First-principles data

With r2SCAN, we obtain for Cd3S2Te (P-3m1) a DOS within ~0.2 eV of EF of 0.149 states/eV per atom.
With PBE, we obtain for ordered Hf0.5Ti0.5Si (P2_1/m) (shear strain of +2.25% between the [010] and [100] directions) a DOS within ~0.2 eV of EF of 0.284 states/eV per atom, an E(ε) − E(0) of 2.146 meV atom⁻¹ and a shearing stress of 1.870 GPa.
With PBEsol, we obtain for Hf2ZrTiN4 (P2/m) (+1% biaxial strain in the (100) plane) a DOS within ~0.2 eV of EF of 0.355 states/eV per atom, an E(ε) − E(0) of 3.272 meV atom⁻¹ and a ⟨σ∥⟩ (tension positive) of 4.904 GPa.
Calculations on LuPtSn (P-62m) (+3% biaxial strain in (0001), no Poisson relaxation) with SCAN yield a DOS within ~0.2 eV of EF of 0.341 states/eV per atom.
With revTPSS, we obtain for AuInSTe (R3m) (lattice fixed to that of AuGaSTe) a DOS within ~0.2 eV of EF of 0.071 states/eV per atom.
Calculations on α-Ta2C (P-3m1) (pressurized to 20 GPa) with PBE yield a DOS within ~0.2 eV of EF of 0.228 states/eV per atom, a polarization-averaged intraband plasma energy of 3.748 eV, a free-carrier plasma energy in the ab plane of 3.631 eV, a Drude ħω_p (c-axis component) of 3.973 eV, a mean ρ0 × λ over crystal directions of 21.83 10⁻¹⁶ Ω m² and an in-plane ρλ product of 23.25 10⁻¹⁶ Ω m².
With LDA, we obtain for PtNi3Si4 (Pm) a DOS within ~0.2 eV of EF of 0.301 states/eV per atom.
Calculations on fluorite-type Al2Cu (Fm-3m) with SCAN yield a DOS within ~0.2 eV of EF of 0.267 states/eV per atom and an average band velocity magnitude at EF of 11.90 10⁵ m/s.
Calculations on PdNi (P-3m1) (ε_biax = -1% in the (0001) plane) with PBE yield a DOS within ~0.2 eV of EF of 1.913 states/eV per atom, an average band velocity magnitude at EF of 2.170 10⁵ m/s, a degree of spin polarisation around EF of -73.26 % and a largest single-site spin moment (m_max) of 0.816 Bohr magnetons.
With r2SCAN, we obtain for tetragonal MoO2 (remark: doubtful) a DOS within ~0.2 eV of EF of 0.199 states/eV per atom and a degree of spin polarisation around EF of 100 %.
Calculations on Bi2Sb2P3I3 (Cm) (ε_biax = +1% in the (001) plane) with optB86b-vdW yield a DOS within ~0.2 eV of EF of 0.350 states/eV per atom.
With PBE, we obtain for δ′-Ti2N a DOS within ~0.2 eV of EF of 0.421 states/eV per atom.
With rSCAN, we obtain for MgCu2 (P6/mmm) (remark: doubtful) a DOS within ~0.2 eV of EF of 0.370 states/eV per atom and an average band velocity magnitude at EF of 9.246 10⁵ m/s.
With RPBE, we obtain for RuNiCuAl (P4mm) (+1% uniaxial strain along [001]) a DOS within ~0.2 eV of EF of 1.065 states/eV per atom, an average band velocity magnitude at EF of 2.491 10⁵ m/s, an E(ε) − E(0) of 0.358 meV atom⁻¹ and a uniaxial stress σ (positive in tension) of 0.843 GPa.
Calculations on fluorite-type LaH2 with PBE+D3(BJ) yield a DOS within ~0.2 eV of EF of 0.318 states/eV per atom and an average band velocity magnitude at EF of 5.074 10⁵ m/s.
With LAK, we obtain for GaSb (I-4m2) (pressurized to 1 GPa) a DOS within ~0.2 eV of EF of 0.340 states/eV per atom and an average band velocity magnitude at EF of 13.24 10⁵ m/s.
Calculations on C15 HfZn2 (Fd-3m) with PBE yield a DOS within ~0.2 eV of EF of 1.159 states/eV per atom.
Calculations on AgIn4 (C2/m) (lattice fixed to that of CuIn4) with PBEsol yield a DOS within ~0.2 eV of EF of 0.426 states/eV per atom.
Calculations on body-centered cubic Mo with PBE yield a DOS within ~0.2 eV of EF of 0.642 states/eV per atom and an average band velocity magnitude at EF of 7.876 10⁵ m/s.
Calculations on Ti2CS2 (I4/mmm) (ε_biax = -1% in the (001) plane) with r2SCAN+rVV10 (remark: doubtful) yield a DOS within ~0.2 eV of EF of 0.177 states/eV per atom.
With PBE, we obtain for SrTi2HfO6 (R32) (pressurized to 1.5 GPa) a DOS within ~0.2 eV of EF of 0.397 states/eV per atom, a degree of spin polarisation around EF of 50.43 % and a largest single-site spin moment (m_max) of 0.470 Bohr magnetons.
With PBE, we obtain for B1 LaP (remark: doubtful) a DOS within ~0.2 eV of EF of 0.080 states/eV per atom.
Calculations on Pb2SiC (Pmm2) (under uniaxial strain of -3.6% in the [001] direction) with SCAN yield a DOS within ~0.2 eV of EF of 0.332 states/eV per atom and an average band velocity magnitude at EF of 9.319 10⁵ m/s.
With PBE, we obtain for Co2NiSi6 (P-3m1) (ε_biax = +2.4% in the (11-20) plane) a DOS within ~0.2 eV of EF of 0.254 states/eV per atom and a ⟨σ∥⟩ (tension positive) of 6.692 GPa.